[r2SCAN+rVV10] FeAlO2(OH)2 (Pm): density = 4.05 g/cm³, energy above competing phases = 48 meV/atom, cohesive energy = 5.07 eV/atom
[GGA-PBE] B6Mg2Ti (P6/mmm): density = 3.25 g/cm³, energy above competing phases = 35 meV/atom, cohesive energy = 5.49 eV/atom, states at Fermi level = 0.23 per eV per atom
[GGA-PBE] ILuS (Pmmn): density = 5.00 g/cm³, energy above competing phases = -28 meV/atom, cohesive energy = 4.61 eV/atom [lab value: ILuS (hexagonal): density 5.7 g/cm³ (X-ray density)]
[r²SCAN] LiPd2V (I4/mmm): density = 7.93 g/cm³, cohesive energy = 3.87 eV/atom, states at Fermi level = 0.659 per eV per atom
[GGA-PBE] H6MnSrY (P4/nmm): density = 4.26 g/cm³, energy above competing phases = -44 meV/atom, cohesive energy = 3.12 eV/atom
[GGA-PBE] Na4O4Ti (P-1): density = 2.66 g/cm³, energy above competing phases = 100 meV/atom, cohesive energy = 4.48 eV/atom
[r²SCAN] H4NTi3 (R-3m): density = 4.38 g/cm³, energy above competing phases = -22 meV/atom, cohesive energy = 4.44 eV/atom, states at Fermi level = 0.39 per eV per atom
[GGA-PBE] RbNbS2 (P63/mmc): density = 4.69 g/cm³, energy above competing phases = 70 meV/atom, cohesive energy = 4.60 eV/atom
[r²SCAN] Ca2N2Pt (I4/mmm): density = 6.27 g/cm³, energy above competing phases = -12 meV/atom, cohesive energy = 4.75 eV/atom
[r²SCAN] N3SnTh (Pbam): density = 8.68 g/cm³, cohesive energy = 5.32 eV/atom, states at Fermi level = 0.159 per eV per atom
[r²SCAN] antifluorite SiSr2: density = 3.04 g/cm³, energy above competing phases = 6 meV/atom, cohesive energy = 3.21 eV/atom
[r²SCAN] Cr5CsSe5Te3 (Cm): density = 5.59 g/cm³, cohesive energy = 3.49 eV/atom, states at Fermi level = 0.042 per eV per atom
[GGA-PBE] BiLaS3 (Pnma): density = 5.79 g/cm³, energy above competing phases = 18 meV/atom
[r2SCAN+rVV10] InTe2Y (R-3m): density = 5.73 g/cm³, energy above competing phases = 19 meV/atom, cohesive energy = 4.14 eV/atom
[GGA-PBE] Ca2LaBiO6 (Pc): density = 5.87 g/cm³, cohesive energy = 5.34 eV/atom
[r²SCAN] BaNaSb (P4/nmm): density = 4.39 g/cm³, energy above competing phases = 21 meV/atom, cohesive energy = 2.94 eV/atom